Calculated properties

r²SCAN+rVV10 gives the etch step F(g) → F (on the site's own Si), with the surface's Si-Si parted (the first reaction of F• near the Si-Si dimer bond of (*Si)2(*SiF)SiF; biaxially strained by -2%) on Si(100)-2×1 with the dangling bond of every dimer atom saturated by one F (computational cell spanning 1.14 nm² in the surface plane) (remark: this method missed its lab check on barriers; a barrierless path may exist; another bond may react more easily; semilocal DFT tends to lower or remove radicals' barriers; the etchant has already bound at the start; the saddle covers only part of the step; the saddle may be that of another motion) a reverse barrier of 0.68 eV.
HSE06-D3(BJ)//r²SCAN+rVV10 predicts that the reaction Ge2H6(g) → GeH3* + GeH3* (dissociative adsorption) at the two atoms of one dimer (bare Si and bare Si) on Si0.75Ge0.25(001) 2×1 surface with spectator H adatoms away from the reaction site (cell cross-section 2.41 nm² parallel to the surface) (remark: r2SCAN+rVV10 missed its lab check on barriers; a lower path may exist; a structure isn't fully relaxed; one random arrangement of the alloy; other bonds change too; the product isn't quite the equation's) has a reverse barrier of 1.69 eV.
HSE06-D3(BJ)//r²SCAN+rVV10 with a CCSD(T) cluster correction predicts that the reaction O-Ga(NMe2)2* + NH3 → O-Ga(NH2)(NMe2)* + HNMe2 (co-reactant's ligand exchange; following O-H* + Ga(NMe2)3 → O-Ga(NMe2)2* + HNMe2; the grafted Ga is bonded to one O and one OH of the surface) on (101) surface of α-cristobalite SiO2 with 4.9 Q³ silanols per nm² (calculated in a cell of 1.63 square nanometers) (remark: r2SCAN+rVV10 missed its lab check on barriers; a barrierless path may exist; a higher saddle may lie on the way; the saddle covers only a later part of the step; the saddle covers only part of the step) has a reverse activation barrier Ea,r with respect to the adsorbed products of 0.23 eV.
RPBE//r²SCAN+rVV10 predicts that the reaction O-H* + SnMe(NMe2)3 → O-Sn(NMe2)3* + CH4 (first ligand exchange) on hydroxylated rutile SnO2(110), with 4.7 terminal OH and 4.7 bridging OH per nm² (1.29 nm² cell) (remark: r2SCAN+rVV10 missed its lab check on barriers; a barrierless path may exist; a lower path may exist; other bonds change too; sensitive to the slab's thickness) has an Eb,rev referenced to the adsorbed products of 2.44 eV.
HISS predicts that a regular (non-defect) O atom near the Si4O5N2-on-Si(001) interface (0.2 Å into the Si from interface 1, total charge +1, reaction: H in a bond of the channel → H on the interface's O) (remark: one path at one site in one model; an end point may not be fully relaxed; more than one step, with one saddle converged; not checked against measurements) has a reverse barrier of 1.28 eV.
r2SCAN gives an In dangling bond with two P and one O back bonds near the interface between Al2O3 and In-terminated InP(001) (0.4 Å into the InP from interface 2, the lower cation-terminated (001) face of InP against Al2O3, total charge +1, reaction: In-H + H in a bond of the channel → bare In + H2) (remark: one path at one site in one model; the bonds that change differ from those named; not checked against measurements) a reverse barrier of 1.39 eV.
HISS predicts that an O DB with two Hf back bonds near the amorphous HfO2/monolayer WSe2 interface (1.2 Å into the amorphous HfO2 from interface 2, total charge 0, reaction: O-H + H′2 → O-H′ + HH′) (remark: one path at one site in one model; an end point may not be fully relaxed; more than one step, with one saddle converged; not checked against measurements) has a reverse barrier of 1.19 eV.
RPBE//r²SCAN+rVV10 predicts that the reaction Ti(NMe2)4 → Ti(NMe2)3* + NMe2* (dissociative adsorption) on clean (110) surface of InP (cell cross-section 1.47 nm² parallel to the surface) (remark: r2SCAN+rVV10 missed its lab check on barriers; a higher saddle may lie on the way; the saddle covers only a later part of the step; the saddle covers only part of the step; the saddle may be that of another motion) has a reverse barrier of 0.21 eV.
r²SCAN+rVV10 gives an O vacancy near the interface of amorphous Al2O3 on monolayer MoS2 (6.2 Å into the amorphous Al2O3 from interface 1, total charge 0, reaction: the O vacancy + H2 → 2 H on its cations) (remark: one path at one site in one model; may include a change elsewhere in the stack; the H2 is bound to the site; more than one step, with one saddle converged; not checked against measurements) a reverse barrier of 2.90 eV.
r²SCAN+rVV10 predicts that the reaction GaCl3(g) → GaCl2* + Cl* (dissociative adsorption) at the two atoms of one dimer (bare Ge and bare Ge) on Ge(001)-(2×1) with all other surface sites capped by Cl (cell cross-section 2.56 nm² parallel to the surface) (remark: this method missed its lab check on barriers; a higher saddle may lie on the way; a lower path may exist; the saddle covers only a later part of the step; the saddle covers only part of the step) has a reverse barrier of 0.09 eV.
HSE06-D3(BJ)//r²SCAN+rVV10 predicts that the reaction C(CH3)3* → H* + CH2C(CH3)2(g) (β-hydride elimination; the group's β H atom goes to the Ga atom that bore the alkyl) at two bonded surface atoms (Ga-C(CH3)3 and bare As) on otherwise bare GaAs(110) (cell cross-section 1.35 nm² parallel to the surface) (remark: not checked against measurements; a higher saddle may lie on the way; a lower path may exist; the saddle covers only a later part of the step; the saddle covers only part of the step; the surface rearranged as it relaxed) has an Eb,rev referenced to the adsorbed products of 0.63 eV.
HISS gives a Ga dangling bond (backed by two Sb and one O) near the interface of Al2O3 on Ga-terminated GaSb(001) (0.2 Å into the GaSb from interface 1, the upper cation-terminated (001) face of GaSb against Al2O3, total charge 0, reaction: Ga• + H2O → Ga-OH + H) (remark: one path at one site in one model; the released atom ends up bonded, not free; more than one step, with one saddle converged; the products have a lower arrangement; not checked against measurements) a reverse barrier of 1.05 eV.
HISS gives an N vacancy near the SiO2/Al0.25Ga0.75N interface, polar faces of Al0.25Ga0.75N (0.7 Å into the Al0.25Ga0.75N from interface 2, the N face, (000-1), of Al0.25Ga0.75N against SiO2, total charge +2, reaction: H in the N vacancy → the vacancy + H on a nearby anion) (remark: one path at one site in one model; may include a change elsewhere in the stack; the products have a lower arrangement; not checked against measurements) a reverse barrier of 1.68 eV and a reaction energy of 0.01 eV.
rev-vdW-DF2//r²SCAN+rVV10 gives the etch step (*N)2(*NH)Ti(NH2) + HF(g) + H2O(g) → (*N)2(*NH)TiF + H2O(g) + NH3(g) (HF replacing NH2, with H2O as the proton's relay; Ti in place of the reacting Si atom) on β-Si3N4(0001) with a mixed termination of 6.0 NH2 nm⁻² and 6.0 NH nm⁻² (computational cell spanning 1.50 nm² in the surface plane) (remark: r2SCAN+rVV10 missed its lab check on barriers; a higher saddle may lie on the way) a reverse activation barrier with respect to the adsorbed final state of 0.80 eV.
HISS predicts that V_O near an interface of HfO2/SiO2/Si(110) (4.8 Å into the amorphous HfO2 from interface 2, the first interface of SiO2 with HfO2, total charge +1, reaction: H in the O vacancy → the vacancy + H on a nearby anion) (remark: one path at one site in one model; the products have a lower arrangement; not checked against measurements) has a reverse barrier of 0.33 eV and a reaction energy of 2.70 eV.
RPBE predicts that a regular Si-Si bond near the SiO2/Si0.75Ge0.25(001) interface with Si0.75Ge0.25 strained to Si (1.6 Å into the Si0.75Ge0.25 from interface 1, total charge 0, reaction: Si-Si + H2S → Si-SH + H-Si) (remark: one path at one site in one model; an end point may not be fully relaxed; more than one step, with one saddle converged; the products have a lower arrangement; not checked against measurements) has a reverse barrier of 0.93 eV.
r²SCAN+rVV10 predicts that the reaction RuO4 → RuO3* + O* (dissociative adsorption) on bare Al(111) facet (cell cross-section 1.10 nm² parallel to the surface) (remark: this method missed its lab check on barriers; a higher saddle may lie on the way; a lower path may exist; other bonds change too; the saddle covers only a later part of the step; the saddle covers only part of the step) has a reverse barrier of 1.59 eV.
RPBE//r²SCAN+rVV10 predicts that the reaction RuCp2 → C10H9Ru* + H* (dissociative adsorption) on bare Pt(111) facet (cell cross-section 1.07 nm² parallel to the surface) (remark: r2SCAN+rVV10 missed its lab check on barriers; a barrierless path may exist; a higher saddle may lie on the way; a lower path may exist; its electronic state is in doubt; the saddle covers only a later part of the step; the saddle covers only part of the step) has a reverse barrier of 0.24 eV.
r2SCAN predicts that the •Ge≡O3 defect near the GeO2/Ge(001) interface (3.7 Å into the amorphous GeO2 from interface 2, total charge 0, reaction: Ge-H + HCl → Ge-Cl + H2) (remark: one path at one site in one model; an end point may not be fully relaxed; not checked against measurements) has a reverse barrier of 2.01 eV.
HSE06 predicts that a Si dangling bond with two Si and one O back-bonds near the SiO2/Si(001) interface (model 3) (0.7 Å into the Si from interface 2, total charge 0, reaction: Si-H + H′2 → Si-H′ + HH′) (remark: one path at one site in one model; the products have a lower arrangement; this method missed its lab check) has a reverse barrier of 1.41 eV and a reaction energy of 0.03 eV.
rev-vdW-DF2//r²SCAN+rVV10 gives the reaction O-H* + Ga(NMe2)3 → O-Ga(NMe2)2* + HNMe2 (first ligand exchange) on (0001) surface of α-Al2O3, hydroxylated with 15.3 bridging OH per nm² (calculated in a cell of 1.37 square nanometers) (remark: r2SCAN+rVV10 missed its lab check on barriers; a lower path may exist; other bonds change too) a reverse activation barrier Ea,r with respect to the adsorbed products of 0.64 eV and an overall Ea (max. rise from any state to a later state, incl. desorption) of 0.64 eV.
rev-vdW-DF2//r²SCAN+rVV10 predicts that the etch step *TaF + *F → TaF2(g) (the Ta is an adatom, and takes F from the terrace) on Ta(110) with 0.8×10¹⁴ F/cm² on its terrace (simulation cell with a 1.23 nm² cross-section parallel to the surface) (remark: not checked against measurements; a higher saddle may lie on the way) has a reverse barrier height referenced to the adsorbed products of 1.01 eV.
r²SCAN+rVV10 predicts that a Si dangling bond (backed by two Si and one Ge, a centre of the Pb family) near the interface of SiO2 on Si0.5Ge0.5(001) strained to Si (0.9 Å into the Si0.5Ge0.5 from interface 1, total charge 0, reaction: Si• + NH3 → Si-NH2 + H) (remark: one path at one site in one model; the bonds that change differ from those named; the released atom ends up bonded, not free; may include a change elsewhere in the stack; the products have a lower arrangement; not checked against measurements) has a reverse barrier of 0.56 eV.
RPBE//r²SCAN+rVV10 predicts that the reaction Zr(NMe2)4 → Zr(NMe2)3* + NMe2* (dissociative adsorption) on clean m-ZrO2(-111) (calculated in a cell of 1.33 square nanometers) (remark: r2SCAN+rVV10 missed its lab check on barriers; a higher saddle may lie on the way; a lower path may exist; other bonds change too; the saddle covers only a later part of the step; the saddle covers only part of the step) has a reverse barrier of 0.45 eV.
RPBE predicts that a Si DB with three C nearest neighbours near the interface of SiO2/4H-SiC, polar faces (0.8 Å into the 4H-SiC from interface 1, the Si face, (0001), of 4H-SiC against SiO2, total charge 0, reaction: Si• + H2S → Si-SH + H) (remark: one path at one site in one model; the end is hardly a minimum; more than one step, with one saddle converged; not checked against measurements) has a reverse barrier of 0.05 eV.
RPBE//r²SCAN+rVV10 gives the etch step *In + *OH + HBr(g) → *In-Br + H2O(g) (HBr turning OH into H2O, with its Br going to In; once the site has reacted with 1 HBr) on clean amorphous InGaZnO4 surface (simulation cell with a 1.16 nm² cross-section parallel to the surface) (remark: not checked against measurements; one patch of a glass that a learned potential made; other bonds change too; the path doesn't form the gaseous product; the reference surface relaxed to a lower form) a reverse barrier height referenced to the adsorbed products of 1.41 eV.
rev-vdW-DF2//r²SCAN+rVV10 predicts that the reaction OH* + CF3COOH → O2CCF3* + H2O (surface group's replacement) on hydroxylated m-HfO2(-111) with 2.3 terminal and 2.3 bridging OH groups per nm² (cell cross-section 1.31 nm² parallel to the surface) (remark: not checked against measurements; a barrierless path may exist; a higher saddle may lie on the way; the saddle covers only a later part of the step; the saddle covers only part of the step; the saddle may be that of another motion) has an Eb,rev referenced to the adsorbed products of 0.32 eV.
r²SCAN+rVV10 gives a regular Hf-O bond near the interface of an amorphous HfO2 film on monolayer MoS2 (2.1 Å into the amorphous HfO2 from interface 1, total charge 0, reaction: Hf-O + HF → Hf-F + H-O) (remark: one path at one site in one model; a doubtful saddle; no saddle lies above both ends; not checked against measurements) a reverse barrier of 1.31 eV.
HSE06 predicts that a threefold-coordinated N with a dangling bond (bonded to three Ga) near the Al2SiO5/GaN(0001) interface (1.1 Å into the GaN from interface 2, the N face, (000-1), of GaN against Al2SiO5, total charge +1, reaction: among the atoms of N-H + H on an anion, a step that breaks N-H and O-H and forms N-H and O-H) (remark: one path at one site in one model; a more direct path may be much lower; more than one step, with one saddle converged; not checked against measurements) has a reverse barrier of 1.79 eV.
r²SCAN+rVV10 predicts that the ligand transfer F* + BCl3 → Cl* + BFCl2, which hands Cl to a top Ga atom (originally bonded to 5 F; already with 2 Cl in place of as many F) on GaF3(01-12) at its fivefold site (2.01 nm² cell) (remark: this method missed its lab check on barriers; a higher saddle may lie on the way; other bonds change too; the saddle covers only part of the step) has a reverse barrier height referenced to the adsorbed products of 1.74 eV.
HSE06-D3(BJ)//r²SCAN+rVV10 predicts that the ligand transfer O* + SiF4 → O-SiF3* + F*, which hands F to a top In atom (originally bonded to 5 O) on pristine bixbyite In2O3(111) surface (simulation cell with a 1.78 nm² cross-section parallel to the surface) (remark: not checked against measurements; a higher saddle may lie on the way; the ligand ends on another atom; the saddle covers only a later part of the step; the saddle covers only part of the step) has a reverse barrier of 0.79 eV.
RPBE//r²SCAN+rVV10 gives the etch step *GaCl2 + *N + HF(g) + H2O(g) → *GaCl2-F + *N-H + H2O(g), where F is shared with Ga (HF splitting its H-F bond over GaCl2 and N, with H2O as the proton's relay) on GaN(0001), with three Cl for every four top Ga atoms (1.05 nm² cell) (remark: not checked against measurements; a higher saddle may lie on the way; other bonds change too; the polar slab has an unscreened field; the product isn't quite the equation's; the saddle covers only a later part of the step; the saddle covers only part of the step) a reverse barrier height referenced to the adsorbed products of 1.38 eV.